WBaS4 (#88) | r²SCAN+rVV10 | formation energy from the elements: -1.21 eV/atom
Al9Co2K (#191), elements: metals | r²SCAN | minimum site-exchange energy of two unlike atoms: 3.21 eV
TcRbO4 (#60), (121) face | r²SCAN+rVV10 | E_surf: 0.25 J m-2
Ca2CdO3 (C2/c), (10-1) surface | r²SCAN | E_surf: 0.77 J m-2